Simulation summary

MoPt (P-6m2), -1% biaxial strain in the (0001) plane by DFT (PBEsol) (remark: without LO-TO splitting) → top optical phonon 217 cm-1
lithium molybdenum oxide (LiMo2O4) (Fd-3m) by SCAN (remark: doubtful: it includes the strain energy of another functional's geometry) → energy of formation -1.92 eV/atom
magnesium gallium oxide (Mg4Ga2O7) (P63/mmc), pressure: 16 GPa by DFT (PBE) → mean electron mass 0.33 m_e
SnSiO4 (P21) by rSCAN → mean electron mass 0.57 m_e
ZrHfSe3Te, free-standing 2D crystal by RPBE (remark: doubtful) → density of states within about 0.2 eV of the Fermi level 0.122 states/eV per atom
bismuth selenide (Bi2Se3), free-standing 2D crystal by WC → mean electron mass 0.13 m_e
L10 FeNi (P4/mmm), [001] axis strained uniaxially by +0.75% by DFT (r2SCAN) → density of states within about 0.2 eV of the Fermi level 0.616 states/eV per atom, mean Fermi velocity 4.995 10⁵ m/s, spin polarisation near the Fermi level -51.95 %, largest spin moment on one atom 2.936 μB; vs experiment: unstrained Fe0.5Ni0.5 (alloy, Fm-3m): ordered moment = 2.6 μB (for Fe, neutron diffraction and magnetometry)
Pd-Bi compound PdBi (P63/mmc) by MS2 (remark: doubtful) → mean Fermi velocity 8.694 10⁵ m/s
TlMnF3 (Pm-3m) by DFT (PBE) (remark: not the ground state) → energy of formation -2.15 eV/atom
ordered Si0.5Ge0.5 (P-3m1), [0001] axis strained uniaxially by -1.5% by DFT (PBEsol) → hole mass (harmonic mean over directions) 0.177 m_e, energy relative to the unstrained cell 2.668 meV/atom, uniaxial stress, positive in tension -2.629 GPa
indium lithium oxide (InLiO) (P4/mmm) by DFT-LDA → volume 12.7 Å³/atom
CoNi2Ge6 (I4/mmm), on the lattice of CoNi2Si6 by DFT (PBEsol) → density of states within about 0.2 eV of the Fermi level 0.217 states/eV per atom
potassium zinc phosphide (K4ZnP2) (R-3m), under +1.5% shear between [0001] and [1-100] by SCAN → energy relative to the unstrained cell 0.131 meV/atom, shear stress 0.074 GPa
strontium titanium tantalum oxide (Sr2TiTaO6) (P4/mmm), [100] axis strained uniaxially by +3% by MACE-MPA-0 (machine-learned potential) → volume 13.2 Å³/atom
NbTaSiGe (Pmm2), at 10 GPa by AM05 → theoretical band gap 0.00 eV
tantalum tungsten nitride (TaWN2) (Pmm2), -0.5% (010) biaxial strain by DFT (PBEsol) → volume 10.3 Å³/atom